DFT results

| Compound | Space group | Method | Net moment [μB/atom] |
|---|---|---|---|
| Mo1 P2 Tc1 | P-6m2 | r²SCAN | 0.00 |
| Au5 Cs1 Rb2 Zn2 | Amm2 | r²SCAN | 0.00 |
| La1 Yb1 | Pm-3m | r²SCAN | 0.00 |
| Pt1 Zr3 | Pm-3n | r2SCAN+rVV10 | 0.00 |
| Tl2C2O4 | P21/c | r2SCAN+rVV10 | 0.00 |
| Ga1 Si1 Te1 | R-3m | r2SCAN+rVV10 | 0.00 |
| PaAs | Fm-3m | r²SCAN | 0.00 |
| lizardite-2H1 (Mg3Si2O5(OH)4) | - | r2SCAN+rVV10 | 0.00 |
| Ca2 S4 Sn1 Sr1 | R-3m | r²SCAN | 0.00 |
| Ba1 F4 O2 U1 | C2/m | r²SCAN | 0.00 |
| Ag1 Br4 Na2 Tl1 | P4/mmm | r²SCAN | 0.00 |
| Ca1 Co1 Cs1 H6 | F-43m | r²SCAN | 0.00 |
| half-Heusler LiMgBi | F-43m | r²SCAN | 0.00 |
| Li1 Na1 O4 W1 | Pnma | r²SCAN | 0.00 |
| K3 Ni2 P2 | C2/m | r2SCAN+rVV10 | 0.00 |
| Ba1 Ce1 Cs2 O4 | I-4 | r²SCAN | 0.00 |
| Au2 Cu1 | I4/mmm | PBEsol | 0.00 |
| F2 K1 Tl1 | P4/mmm | optB86b-vdW | 0.00 |
| B2 La1 Os3 | P6/mmm | r²SCAN | 0.00 |
| thallium antimony disulfide (TlSbS2) | P21/m | HSE06 | 0.00 |
| H3 Rh1 Y1 | Cmcm | r²SCAN | 0.00 |
| Au2 In1 Li1 | Fm-3m | r²SCAN | 0.00 |
| IrSbSe | Pmn21 | r2SCAN+rVV10 | 0.00 |
| Be4 Cu1 | P-3m1 | r²SCAN | 0.00 |